DFT results

| Formula | Symmetry | System | Theory | Remark | Result | measured |
|---|---|---|---|---|---|---|
| ScSi2NbO8 | I-4m2, #119 | iron at the silicon position (site 1 of 2), 1 in 6 | DFT (PBEsol) | doubtful | calculated widest gap near the Fermi level 0.335 eV | - |
| SnPbTe2 (tin lead telluride) | R-3m, #166 | - | r2SCANh | - | calculated widest gap near the Fermi level 0.941 eV; calculated gap between filled and empty levels 0.941 eV | - |
| In2AlN3 | Cm | neutral N vacancy (site 3 of 6), 24-atom cell | DFT (PBE) | - | calculated widest gap near the Fermi level 1.157 eV; calculated gap between filled and empty levels 0.000 eV | - |
| silicon | I41/amd, #141 | under +1% of biaxial strain in the (001) plane | DFT (PBE) | - | calculated widest gap near the Fermi level 0.475 eV; calculated gap between filled and empty levels 0.475 eV | unstrained Si (crystalline, Fd-3m): band gap = 1.1 eV |
| ordered KI0.25Cl0.75 | Pm-3m, #221 | - | PBE0@PBE | - | calculated widest gap near the Fermi level 6.447 eV; calculated gap between filled and empty levels 6.447 eV | - |
| diarsenic pentoxide | Fdd2, #43 | - | PBE0@PBE | - | calculated widest gap near the Fermi level 4.679 eV; calculated gap between filled and empty levels 4.679 eV | - |
| Ba2HfZrO6 (barium hafnium zirconium oxide) | P4/mmm, #123 | calcium at the barium position, 1 in 6 | HSE06@PBE | - | calculated widest gap near the Fermi level 5.278 eV; calculated gap between filled and empty levels 5.278 eV | - |
| GeSi3 | R3m | As substituting for Ge, 1 in 7 | DFT (PBE) | - | calculated widest gap near the Fermi level 0.529 eV; calculated gap between filled and empty levels 0.000 eV | - |
| Zr3Si3N8 | R3, #146 | sulfur at the nitrogen position (next to 3 Zr), 6.25% S | PBEsol0 | - | calculated widest gap near the Fermi level 2.652 eV; calculated gap between filled and empty levels 0.000 eV; net spin moment of the cell 1 μB; largest spin moment on one atom 0.155 μB | - |
| CdI2-type magnesium iodide | - | sulfur at the iodine position, 1 in 18 | HSEsol | - | calculated widest gap near the Fermi level 3.230 eV; calculated gap between filled and empty levels 1.228 eV; net spin moment of the cell 1 μB; largest spin moment on one atom 0.447 μB | - |
| SrSc2ZrO6 | Pmc21 | neutral Sc interstitial, 40-atom cell | DFT (PBE) | - | calculated widest gap near the Fermi level 3.282 eV; calculated gap between filled and empty levels 0.195 eV | - |
| Ga3Al3P5As | P1, #1 | neutral aluminum monovacancy (next to 1 As and 3 P), 24-atom cell | HSEsol | - | calculated widest gap near the Fermi level 1.128 eV; calculated gap between filled and empty levels 0.000 eV | - |
| 3R-molybdenum(IV) sulfide | R3m, #160 | under -1% of biaxial strain in the (0001) plane | DFT-LDA | - | calculated widest gap near the Fermi level 0.911 eV; calculated gap between filled and empty levels 0.911 eV | - |
| Cd6ZnS7 (cadmium zinc sulfide) | R3, #146 | neutral sulfur monovacancy (site 1 of 3), 28-atom cell | DFT (PBEsol) | - | calculated widest gap near the Fermi level 1.773 eV; calculated gap between filled and empty levels 1.773 eV | - |
| InGa2Al5N8 (indium gallium aluminum nitride) | P-42m, #111 | - | r2SCAN meta-GGA | - | calculated widest gap near the Fermi level 2.870 eV; calculated gap between filled and empty levels 2.870 eV | - |
| WMoSeTe3 | P3m1 | Bi substituting for Te (site 3 of 3), 1 in 12 | DFT (PBE) | doubtful: the moment doesn't fit the electron count, so bands are partly filled on this k-mesh | calculated widest gap near the Fermi level 0.330 eV; calculated gap between filled and empty levels 0.000 eV | - |
| ordered In0.4Ga0.6P | Cm, #8 | tin at the phosphorus position (next to 4 Ga), 1 in 15 | DFT (PBE) | - | calculated widest gap near the Fermi level 0.404 eV; calculated gap between filled and empty levels 0.000 eV | In0.4Ga0.6P (alloy, F-43m): optical gap = 1.85 eV (approximate, 3.5-4 nm film made by ion implantation on GaP(111), optical absorption) |
| In2GaP3 (indium gallium phosphide) | P3m1, #156 | neutral indium on the gallium site, 24-atom cell | HSE06@PBE | - | calculated widest gap near the Fermi level 1.477 eV; calculated gap between filled and empty levels 1.477 eV | - |
| ordered PbS0.5Te0.5 | R-3m, #166 | neutral sulfur on the tellurium site, 28-atom cell | HSE06@PBE | - | calculated widest gap near the Fermi level 1.176 eV; calculated gap between filled and empty levels 1.176 eV | - |
| WMoS3Se | P3m1, #156 | - | HSE06 hybrid DFT | - | calculated widest gap near the Fermi level 1.242 eV; calculated gap between filled and empty levels 1.242 eV | - |
| NbWTe4 (niobium tungsten telluride) | - | antimony at the tellurium position (next to 1 Nb and 2 W) in a sheet, under +3% of biaxial strain in its plane, 1 in 24 | DFT (PBEsol) | - | calculated widest gap near the Fermi level 0.463 eV; calculated gap between filled and empty levels 0.000 eV | - |
| ordered AlP0.5As0.5 | P3m1, #156 | - | DFT (PBE) | - | calculated widest gap near the Fermi level 1.347 eV; calculated gap between filled and empty levels 1.347 eV | - |
| silicon carbide | P3m1, #156 | boron at the carbon position (site 2 of 5), 1 in 20 | TPSS | - | calculated widest gap near the Fermi level 1.179 eV; calculated gap between filled and empty levels 0.000 eV | undoped SiC (phase not stated): band gap = 3.26 eV |
| InBF4 | Pnma | - | DFT (PBE) | - | calculated widest gap near the Fermi level 4.609 eV; calculated gap between filled and empty levels 4.609 eV | - |